DFT results

La₂NiIrGa (space group P4/nmm) | DFT (r2SCAN) | CIELAB lightness L* 77 | a* 2 | b* 3 | CIELAB chroma 3
Ni₃In₂S₂ shandite | DFT (r2SCAN) | absorption cross section per particle volume (C_abs/V) for a small sphere immersed in water, 400 to 700 nm 16 μm²/μm³ | absorption cross section per particle volume (C_abs/V) for a small sphere immersed in water, 700 to 1350 nm 9.1 μm²/μm³
PbNiCr2O8 (space group P-3m1) | r2SCAN+U | conduction-band effective mass 2.50 m₀
Ba₆Al₅N (space group R3̄c) | DFT (r2SCAN) | avg. Bader charge (Ba) 1.11 e | avg. Bader charge (Al) -0.97 e | avg. Bader charge (N) -1.85 e
AuSn₃ (space group I4/mmm), 119Sn Mössbauer parameters | DFT (r2SCAN) | mean isomer shift δ with respect to CaSnO₃ or SnO₂ 2.47 mm/s
ScMg2Sb (space group P4/mmm) | DFT (r2SCAN) | mean atoms-in-molecules (AIM) basin volume for Sc 15.3 Å3 | mean atoms-in-molecules (AIM) basin volume for Mg 13.0 Å3 | mean atoms-in-molecules (AIM) basin volume for Sb 45.4 Å3
C₆H₄CuN₂O₁₀ (space group C2/c) | r2SCAN+U+rVV10 | copper 3d occupation number per atom 9.2 | barycentre of the filled part of the Cu 3d band referenced to the valence band edge Ev -3.28 eV | carbon 2p occupation number per atom 2.2 | barycentre of the filled part of the C 2p band referenced to the valence band edge Ev -5.62 eV | oxygen 2p occupation number per atom 4.6 | barycentre of the filled part of the O 2p band referenced to the valence band edge Ev -3.87 eV
KSrB₅O₉ (space group P2₁/c) | DFT (r2SCAN) | avg. Bader charge (K) 0.87 e | avg. Bader charge (Sr) 1.70 e | avg. Bader charge (B) 2.43 e | avg. Bader charge (O) -1.63 e